Simulation summary

Crystal	Symmetry	System	Theory	Calculated lowest direct bandgap [eV]
AgCuCdSiSe₄	I4̄	+2.4% strain applied along the [110] axis	r²SCAN+D3(BJ)	0.617
AlBAs₂	R3m	at 15 GPa	r²SCAN+D3(BJ)	1.160